First-principles data

Sr-doped rock-salt CaO (2 Sr replacing Ca in 16 formula units), one quasi-random cell, stress-free, space group Fmmm, pseudocubic axes a ≤ b ≤ c by r2SCAN+rVV10 (remark: not checked against measurements) => unit-cell edge length a 4.827 Å, unit-cell dimension b 4.827 Å, lattice parameter c 4.827 Å, V per formula unit 28.11 Å³, maximum deviation from 90° of the angles between lattice vectors 0.1 degrees